According to ωB97M-V//PBE0-D3(BJ), the gas-phase reaction TiCl3(OMe) → TiHCl3 + HCHO (remark: not checked against measurements; the saddle lies below the separated products) has a one-step activation enthalpy at 298 K of 256.0 kJ mol⁻¹, an activation Gibbs energy ΔG‡ at 298 K and 1 bar for a single step of 256 kJ mol⁻¹, an activation Gibbs energy ΔG‡ at 500 K and 1 bar for a single step of 254 kJ mol⁻¹ and an activation Gibbs energy ΔG‡ at 700 K and 1 bar for a single step of 252 kJ mol⁻¹.
At the CCSD(T)//PBE0-D3(BJ) level, the gas-phase reaction AlH3(NEtMe2) + H2O → AlH2(OH)(NEtMe2) + H2 (remark: not checked against measurements; the barrier from the reactants' complex may be much higher) shows a single-step enthalpy of the transition state relative to separated reactants at 298 K of 37.1 kJ mol⁻¹.
At the PBE0-D3(BJ) level, the gas-phase reaction Rh(acac)3 + H2O → Rh(OH)(acac)2 + Hacac (acac: acetylacetonato) (remark: not checked against measurements; the saddle lies below the separated products; a lower saddle may have been missed; the barrier from the reactants' complex may be much higher) shows a single-step enthalpy of the transition state relative to separated reactants at 298 K of 102.9 kJ mol⁻¹ and an entropic term ΔS‡ of the one-step barrier at 298 K and 1 bar, measured from separated reactants of -136 J/(mol K).
According to r²SCAN-D4//PBE0-D3(BJ), the gas-phase reaction InCl2(NiPr2) → InCl2(NHiPr) + propene (remark: not checked against measurements) has a one-step activation enthalpy at 298 K of 231.2 kJ mol⁻¹.
According to PBE0-D3(BJ), the gas-phase reaction Si(CH3)3(N(C(CH3)(NCH3))(CH3)) → HMe-amd + Si(CH2)(CH3)2 (HMe-amd: N,N'-dimethylacetamidine) (remark: the same calculation in ωB97M-V missed its lab check on main-group barriers; the saddle lies below the separated products) has a ΔH‡(298 K), single step of 259.9 kJ mol⁻¹ and an activation entropy at 298 K and 1 bar (one step) of -12 J/(mol K).
According to r²SCAN-D4//PBE0-D3(BJ), the gas-phase reaction Al(iPr-amd)I2 → Al(CH3)I2 + CH3CH(CH3)NC(CH3)NCHCH3 (iPr-amd: N,N'-diisopropylacetamidinate) (remark: the same calculation in ωB97M-V missed its lab check on main-group barriers; the saddle lies below the separated products; a bond opens before this saddle, over an unknown barrier) has a ΔH‡(298 K), single step of 247.6 kJ mol⁻¹.
At the r²SCAN-D4//ωB97X-D3(BJ) level, the formation of NiO(CO)3 and N2 from Ni(CO)3 and N2O by gas-phase O-atom transfer (remark: the same calculation in ωB97M-V missed its lab check on activation energies; a far lower saddle may exist) shows an activation enthalpy ΔH‡ at 298 K for the triplet pathway from isolated reactants of 227.2 kJ mol⁻¹.
At the r²SCAN-D4//PBE0-D3(BJ) level, the gas-phase reaction Ti(tBu)4 → TiH(tBu)3 + Me2C=CH2 (remark: not checked against measurements) shows a one-step activation enthalpy at 298 K of 163.6 kJ mol⁻¹.
At the ωB97M(2)//PBE0-D3(BJ) level, the gas-phase reaction Zn(vinyl)2 → ZnH(vinyl) + C2H2 (remark: not checked against measurements) shows a one-step activation enthalpy at 298 K of 234.9 kJ mol⁻¹.
According to ωB97M(2)//PBE0-D3(BJ), the gas-phase reaction Sc(OiPr)3 + NH3 → Sc(NH2)(OiPr)2 + iPrOH (remark: not checked against measurements; the saddle lies below the separated products; the reactants first form a complex; the barrier from the reactants' complex may be much higher) has a single-step enthalpy of the transition state relative to separated reactants at 298 K of -29.4 kJ mol⁻¹.
According to ωB97M-V//PBE0-D3(BJ), the gas-phase reaction MoOF3 + NH3 → MoOF2(NH2) + HF (remark: not checked against measurements; the saddle lies below the separated products; the barrier from the reactants' complex may be much higher) has a single-step enthalpy of the transition state relative to separated reactants at 298 K of 17.5 kJ mol⁻¹, a one-step Gibbs activation energy at 298 K and 1 bar with respect to the free reactants of 63 kJ mol⁻¹, a one-step Gibbs activation energy at 500 K and 1 bar with respect to the free reactants of 94 kJ mol⁻¹ and a one-step Gibbs activation energy at 700 K and 1 bar with respect to the free reactants of 124 kJ mol⁻¹.
According to ωB97M(2)//PBE0-D3(BJ), the gas-phase reaction AlCl2(StBu) → AlCl2(SH) + Me2C=CH2 (remark: not checked against measurements) has a one-step activation enthalpy at 298 K of 208.9 kJ mol⁻¹.
At the PW6B95-D3(BJ)//ωB97X-D3(BJ) level, the gas-phase ligand-exchange reaction MoO2F2 + Zn(C2H5)2 → MoO2(C2H5)F + Zn(C2H5)F (remark: not checked against measurements; the saddle lies below the separated products; a lower saddle may exist) shows a 298 K activation enthalpy for the singlet channel measured from the separated-reactant asymptote of -12.5 kJ mol⁻¹.
At the PW6B95-D3(BJ)//ωB97X-D3(BJ) level, the gas-phase reaction CH3C(O)OH + SiH(OSiH3)3 → H2 + Si(OSiH3)3(OC(O)(CH3)) (second reactant: a molecular model of a hydride; surface modeled: silica) (remark: not checked against measurements) shows a 298 K activation enthalpy for the singlet channel measured from the separated-reactant asymptote of 76.3 kJ mol⁻¹.
According to r²SCAN-D4//ωB97X-D3(BJ), the gas-phase abstraction Zn(C2H5)2 + H → Zn(CH3CH)(C2H5) + H2 (remark: the same calculation in ωB97M-V missed its lab check on activation energies) has a doublet TS enthalpy relative to isolated reactants (T = 298 K) of -8.9 kJ mol⁻¹.
At the ωB97M(2)//PBE0-D3(BJ) level, the gas-phase reaction EtCpH → cyclo[C(CHCH3)CHCHCHCH] + H2 (EtCpH: 1-ethylcyclopentadiene) (remark: the same calculation in ωB97M-V missed its lab check on main-group barriers) shows a ΔH‡(298 K), single step of 410.5 kJ mol⁻¹.